Compound  Symmetry  Case  Theory  Remark  Result
diamond (C)  -  Cu_{C}, charge 0, spin 3/2, about Td symmetry, nucleus: C with 4 C at 1.53 to 1.55 Å, 3.92 Å from the atom with the most spin, mean of 12 alike  HSE06  -  ¹³C hyperfine A-tensor eigenvalue closest to zero 7.50 MHz; intermediate-magnitude principal value of the ¹³C hyperfine tensor 7.55 MHz; ¹³C hyperfine principal value A_zz (largest in magnitude) 12.0 MHz; core spin-polarisation contribution to the ¹³C Fermi contact term -1.34 MHz
isolated selenium adatom on an unsupported 2H-MoTe2 monolayer  -  -  r²SCAN+rVV10 + spin-orbit coupling  such values missed their lab check  (0/−) acceptor level above the valence band 1.25 eV; (0/−) acceptor level below the conduction band -0.21 eV; absolute (0/-1) transition level (vacuum level = 0) -3.69 eV
Si  -  Al_{Si}–Au_{Si}, charge -1, spin 1/2, about Cs symmetry, nucleus: Al with 3 Si at 2.43 to 2.44 Å and 1 Au at 2.53 Å, part of the defect, 3.77 Å from the atom with the most spin  HSE06  -  ²⁷Al C_Q 16.4 MHz; η_Q 0.06; integrated spin magnetization in the atom's Voronoi volume 0.011 electrons; s-orbital spin population in the atom's PAW sphere -0.001 electrons; d-orbital spin population in the atom's PAW sphere 0.003 electrons
gas-phase reaction TaBr5 + CH3OH → Ta(CH3O)Br4 + HBr  -  -  r²SCAN-D4//ωB97X-D3(BJ)  the same calculation in ωB97M-V missed its lab check on transition metals' reaction enthalpies  molar reaction enthalpy Δ_rH at T = 298 K -43.2 kJ mol⁻¹
H/Si(001)-(2×1) with one Ge atom at the nearest like surface site not directly bonded to the active site  -  reaction H* + H* → H2(g) (recombinative desorption) at neighbouring atoms of two dimers in one row (Si-H and Si-H), 2.36 nm² cell  transition-state theory on r²SCAN+rVV10  this method missed its lab check on barriers  log10 of the rate constant in s⁻¹ at 400 °C -3.1; log10 of the rate constant in s⁻¹ at 600 °C 0.9; log10 of the rate constant in s⁻¹ at 800 °C 3.4; log10 of the rate constant in s⁻¹ at 1000 °C 5.1
3C-SiC  F-43m  In_{C}, charge +2, 3 unpaired electrons, no free-carrier scattering, 1e20 defects/cm³  PBEsol (partly with r²SCAN force constants) + T-matrix and Boltzmann transport  the same calculation in r2SCAN missed its lab check on dopants that give free carriers; the defect's scattering is probably a little low; leaves out scattering by the defect's spin or reorientation; may not be converged in the phonon mesh; from a small supercell, whose images affect the defect strongly  κ_L (300 K, boundary MFP 20 nm) 27.7 W/m·K; κ_L (300 K, boundary MFP 100 nm) 59.2 W/m·K; κ_L (300 K, boundary MFP 1000 nm) 97.3 W/m·K
Al interstitial defect in hydrogenated a-C with 36 at.% H  -  Fermi level at mid-gap  HSE06 on r²SCAN geometries  not checked against measurements; the glass is a bond-switching model; no lower charge was tried; an electronic state is unsure  equilibrium charge state 0.00 e
sapphire (Al2O3)  -  H_{i}, charge -1, no free-carrier scattering, 1e20 defects/cm³, 300 K, relaxation-time approximation  r²SCAN + T-matrix and Boltzmann transport  this method missed its lab check on dopants that give free carriers; the defect's scattering is probably a little low  phonon frequency at 50% cumulative lattice thermal conductivity 4.5 THz; phonon mean free path at 50% cumulative thermal conductivity 64 nm